Simulation summary

Mg₂InIrO₆ (R3, No. 146); r2SCAN and HSE06 (remark: signs depend on the cell's orientation); piezoelectric coefficient e11: -0.36 C/m²; piezoelectric coefficient e14: -0.02 C/m²; piezoelectric coefficient e15: 0.23 C/m²; piezoelectric coefficient e22: 0.17 C/m²; piezoelectric coefficient e31: -0.26 C/m²; piezoelectric coefficient e33: -0.15 C/m²
BaSr₂Mn₂Si₄O₁₄ (C2, No. 5); r2SCAN+U and HSE06 (remark: signs depend on the cell's orientation); piezoelectric coefficient e34: -0.01 C/m²; piezoelectric coefficient e36: -0.41 C/m²
CrN₂ (P6̄m2, No. 187); DFT (r2SCAN) (remark: signs depend on the cell's orientation); piezoelectric coefficient e22: -1.31 C/m²
Ag₆SeSF₂ (P1, No. 1); DFT (r2SCAN) (remark: signs depend on the cell's orientation); piezoelectric coefficient e21: 0.10 C/m²; piezoelectric coefficient e22: 0.14 C/m²; piezoelectric coefficient e23: 0.14 C/m²; piezoelectric coefficient e24: 0.04 C/m²; piezoelectric coefficient e25: -0.03 C/m²; piezoelectric coefficient e26: -0.13 C/m²
Hf₃O₃N₂ (Cm, No. 8); DFT (r2SCAN) (remark: signs depend on the cell's orientation); piezoelectric coefficient e31: 0.01 C/m²; piezoelectric coefficient e32: -0.09 C/m²; piezoelectric coefficient e33: -0.30 C/m²; piezoelectric coefficient e35: -0.07 C/m²
SrLa₂Se₄ (I4̄2d, No. 122); r2SCAN+rVV10 and r2SCAN (remark: signs depend on the cell's orientation); piezoelectric coefficient e14: -0.29 C/m²; piezoelectric coefficient e36: -0.22 C/m²
CaLaCrTiO₆ (Pc, No. 7); r2SCAN+U and HSE06 (remark: signs depend on the cell's orientation); piezoelectric coefficient e11: 0.27 C/m²; piezoelectric coefficient e12: -0.17 C/m²; piezoelectric coefficient e13: -0.20 C/m²; piezoelectric coefficient e15: -0.20 C/m²; piezoelectric coefficient e24: 0.09 C/m²; piezoelectric coefficient e26: 0.01 C/m²
Zn2GeSiN4 (P21); DFT (r2SCAN) (remark: signs depend on the cell's orientation); piezoelectric coefficient e14: 0.00 C/m²; piezoelectric coefficient e16: -0.30 C/m²; piezoelectric coefficient e21: -0.42 C/m²; piezoelectric coefficient e22: 0.76 C/m²; piezoelectric coefficient e23: -0.40 C/m²; piezoelectric coefficient e25: 0.02 C/m²